DFT results

Pb4SeS3 (Pm-3m)
functional: MACE-MPA-0 (machine-learned potential)
bulk modulus B0: 48 GPa

trigonal Zn3CdMg2Se6 (P3m1), neutral Zn vacancy defect (site 1 of 3), 36-atom supercell
functional: DFT (PBEsol)
remark: doubtful: the moment doesn't fit the electron count, so bands are partly filled on this k-mesh
net μ_spin per cell: 0.849 μ_B
maximum local spin moment: 0.099 μ_B

β-lead(II) oxide (Pbcm), nanosheet, 2L
functional: DFT-LDA
theoretical electronic band gap: 2.32 eV
measured: bulk PbO (orthorhombic, Pbcm): band gap 2.7 eV (indirect)

orthorhombic MoTiTa2S8 (Pmm2), neutral Ta vacancy defect (site 2 of 2), 24-atom cell, chemical potentials of the pure elements
functional: PET-MAD-S 1.6 (machine-learned potential)
remark: doubtful: it includes the strain energy of another functional's geometry
E_form: 5.53 eV

C15 Zn2Mg, Li at the Zn position, substituted fraction x = 1/16
functional: DFT (PBE)
remark: doubtful
substitution energy E_sub: -0.35 eV

orthorhombic Al2GaIn2Sb5 (Imm2)
functional: DFT-LDA
remark: doubtful: it includes the strain energy of another functional's geometry
formation energy per atom: -0.10 eV/atom

cubic calcium fluoride (Fm-3m), neutral F vacancy defect, calcium-rich, 24 atoms/cell
functional: PBE+D2
remark: doubtful: it includes the strain energy of another functional's geometry
E_form: 0.73 eV

monoclinic lead metagermanate (C2/m), (001) facet, film thickness 20.1 Å
functional: r²SCAN+rVV10
EA: 4.04 eV